formula & system & method & remark & forward energy barrier [eV] \\
\hline
Ga dangling bond with two As and one O back-bond near the Al2O3/cation-terminated In0.5Ga0.5As(001) interface & 0.5 Å into the In0.5Ga0.5As from interface 2, the lower cation-terminated (001) face of In0.5Ga0.5As against Al2O3, total charge 0, reaction: Ga-H → bare Ga + H on a nearby anion & r2SCAN & one path at one site in one model; not checked against measurements & 1.13 \\